Computed values

ordered ZrS<sub>1.5</sub>Se<sub>0.5</sub>, nanosheet / r²SCAN / hole effective mass (harmonic mean over directions): 0.253 m_0
ordered Sc<sub>0.5</sub>Al<sub>0.5</sub>N [P3m1] / PBE+rVV10L / computed band gap: 3.11 eV